Calculated properties

compound	system	method	remark	result
gaseous AsH2(NEtMe)	name: (ethylmethylamino)arsine	CCSD(T)//ωB97X-D3(BJ)	not checked against measurements	vertical ionization energy 8.41 eV
gaseous ReO2(OH)	name: hydroxodioxorhenium	r2SCAN-D4//ωB97X-D3(BJ)	not checked against measurements	vertical ionization energy 9.42 eV; adiabatic ionization energy 9.22 eV; vertical electron affinity 1.12 eV; adiabatic electron affinity 1.76 eV; anion vertical detachment energy 2.21 eV
gaseous BiPh	name: phenylbismuth	PBE0-D3(BJ)//ωB97X-D3(BJ)	not checked against measurements	vertical ionization energy 7.24 eV; adiabatic ionization energy 7.23 eV; vertical electron affinity 1.23 eV; adiabatic electron affinity 1.29 eV; anion vertical detachment energy 1.26 eV
gaseous RhCp(CO)(PMe3)	name: carbonyl(cyclopentadienyl)(trimethylphosphine)rhodium	ωB97M-V//ωB97X-D3(BJ)	not checked against measurements	vertical ionization energy 6.67 eV; adiabatic ionization energy 6.29 eV
gaseous NbCl5(CO)	name: carbonylpentachloroniobium	PBE0-D3(BJ)//ωB97X-D3(BJ)	not checked against measurements	vertical ionization energy 10.45 eV; adiabatic ionization energy 9.86 eV; vertical electron affinity 2.78 eV; adiabatic electron affinity 3.28 eV; anion vertical detachment energy 3.60 eV
gaseous GeH2(iPr)	name: dihydrido(isopropyl)germanium	r2SCAN-D4//ωB97X-D3(BJ)	not checked against measurements	vertical ionization energy 8.01 eV; adiabatic ionization energy 7.13 eV; vertical electron affinity 0.81 eV; adiabatic electron affinity 1.46 eV; anion vertical detachment energy 1.91 eV
gaseous ZrCpF	name: (cyclopentadienyl)fluorozirconium	PBE0-D3(BJ)//ωB97X-D3(BJ)	not checked against measurements	vertical ionization energy 6.16 eV; adiabatic ionization energy 6.07 eV; vertical electron affinity 0.61 eV
gaseous CrOCl4	name: tetrachlorooxochromium	ωB97M-V//ωB97X-D3(BJ)	not checked against measurements; the double hybrid and the other functionals disagree; spin-contaminated	vertical ionization energy 10.89 eV; adiabatic ionization energy (the cation is rearranged) 9.41 eV
gaseous ReCl3	name: rhenium trichloride	PBE0-D3(BJ)//ωB97X-D3(BJ)	not checked against measurements	vertical ionization energy 8.85 eV; adiabatic ionization energy 8.19 eV; vertical electron affinity 2.35 eV
gaseous GeOBr	name: bromooxogermanium	B2GP-PLYP-D3(BJ)//ωB97X-D3(BJ)	not checked against measurements	vertical ionization energy 10.32 eV; adiabatic ionization energy (the cation is rearranged) 8.77 eV; vertical electron affinity 3.27 eV; adiabatic electron affinity 3.72 eV; anion vertical detachment energy 4.14 eV
gaseous NHF	name: fluorohydridonitrogen	ωB97M-V//ωB97X-D3(BJ)	not checked against measurements	vertical ionization energy 12.05 eV; vertical electron affinity 0.47 eV; adiabatic electron affinity (the anion is in loosely held pieces) 1.19 eV; anion vertical detachment energy (the anion is in loosely held pieces) 4.07 eV
gaseous SiF3(NCO)	name: trifluoro(isocyanato)silane	r2SCAN-D4//ωB97X-D3(BJ)	not checked against measurements	vertical ionization energy 12.16 eV; adiabatic ionization energy 11.70 eV; adiabatic electron affinity 0.32 eV; anion vertical detachment energy 2.16 eV